First-principles data

| crystal | space group | case | method | remark | result | experiment |
|---|---|---|---|---|---|---|
| tetragonal GaAgS2 | - | (110) surface, 8.2 Å slab | rev-vdW-DF2 | - | conduction band minimum below the vacuum level 4.62 eV | - |
| trigonal Ga2CO | No. 156 | (11-20) surface, 9.9 Å slab | PBEsol+D3(BJ) | doubtful: it includes the strain energy of another functional's geometry | surface energy 1.58 J/m^2 | - |
| rhombohedral tin germanide SnGe3 | No. 160 | (11-20) surface, film thickness: 8.5 Å, termination: H | r2SCAN+D3(BJ)-ATM | - | conduction band minimum below the vacuum level 3.75 eV | - |
| monoclinic MoWAs2I2 | No. 6 | - | DFT-LDA | - | density of electronic states g(E) within roughly 0.4 eV on either side of the Fermi level 0.435 states/eV per atom | - |
| alpha-Sr3P2O8 | No. 166 | neutral strontium vacancy (VSr) (6-fold site), 52-atom host supercell | GGA-PBE | - | net spin magnetic moment per cell 2 μB; highest spin moment of any atom 0.112 μB | - |
| PtCu6 | C2/m | (100) surface, 8.6 Å film | r²SCAN | - | density of electronic states g(E) within roughly 0.2 eV on either side of the Fermi level 0.342 states/eV per atom | - |
| monoclinic lanthanum yttrium oxide La5YO9 | No. 8 | neutral oxygen vacancy (VO) (site 9 of 9), relative to the pure elements, supercell of 30 atoms | revPBE | doubtful: it includes the strain energy of another functional's geometry | formation energy 6.32 eV | - |
| orthorhombic Sb2Se3 | No. 62 | - | HSE06@PBE | - | calculated band gap 1.25 eV | band gap 1.2 eV (orthorhombic) |
| tetragonal SnSi2Ge3 | No. 119 | - | SevenNet-0 (machine-learned potential) | - | shear modulus (VRH average) 18.92 GPa; isotropic Young's modulus in the Voigt–Reuss–Hill (VRH) scheme 51.14 GPa; elastic stiffness c11 83.45 GPa; elastic stiffness c12 42.28 GPa; elastic stiffness c13 45.53 GPa; elastic stiffness c33 84.02 GPa | - |
| Mg2CdZn2O5 | R3m | neutral O vacancy (site 2 of 5), 30-atom cell, from the pure elements | GGA-PBEsol | - | formation energy 5.37 eV | - |
| monoclinic hafnium niobium titanium carbide HfNb3Ti2C6 | No. 12 | (100) surface, 13.3 Å slab | GGA-PBEsol | - | surface energy 1.88 J/m^2 | - |
| InAlPAs | Pm | neutral Al vacancy (site 2 of 3), 24-atom cell, from the pure elements | AM05 | doubtful: it includes the strain energy of another functional's geometry | formation energy 4.12 eV | - |